Computed values

Crystal & Space group & Case & Method & Result \\
\hline
KCdInSe3 & Cc & temperature: 300 & r²SCAN+rVV10 & lattice thermal conductivity along c at 300 K by the Boltzmann equation in r2SCAN 0.28 W/(m K) \\
AgMgF5 & #2 & - & r²SCAN & volume 13 Å³/atom \\
HfZrOs2 & #225 & spin-orbit: if heavy & the Boltzmann equation for a metal (r²SCAN, scaled by Ziman's formula, with PBEsol's spin-orbit correction) & phonon-limited resistivity at 77 K by Ziman's formula 0.71 μΩ cm \\
Ga2Te3 (021) & #9 & - & r²SCAN+rVV10 & surface energy 0.5 J/m2 \\
Cd2SnGeP4 & #82 & - & r²SCANh & static permittivity 12 \\
Mg3Ni20B6 & Fm-3m & (311) surface, no spin & PBEsol & surface energy 2.5 J/m2 \\
Cs3Ag & #11 & - & r²SCAN & volume 80 Å³/atom \\
AlRe3O12 & #15 & - & r²SCANh & net moment 0.0 μB/atom \\
Bi4NiTe3 & #160 & - & r²SCAN+rVV10 & energy of formation 0.0 eV/atom \\
Li2Mg12ScAlO16 & #166 & - & r²SCAN+rVV10 & net moment 0.0 μB/atom \\
Ti2Ni2In & #127 & - & r²SCAN & shear modulus 73 GPa; Young's modulus 188 GPa \\
LiMoO2 & #141 & - & r²SCAN+U & density 5.65 g/cm³; energy above competing phases -37 meV/atom \\